BaSr₃F₈ (#221), point defect Hᵢ⁰, simulation box of 24 atoms
functional: DFT (PBE)
net spin moment of the cell: 1 μB
largest spin moment on one atom: 0.256 μB

scotlandite (PbSO₃), (010) facet, d_slab = 8.0 Å
functional: DFT (r2SCAN)
electron affinity: 3.30 eV